DFT results

SrClI (space group P3m1); r2SCAN+rVV10 (remark: without LO-TO splitting); highest-frequency Γ mode without LO–TO splitting 176 1/cm
lanthanum gallium zinc germanide La2GaZn2Ge (space group P-6m2); HSEsol+SOC; computed Eg 0.0 eV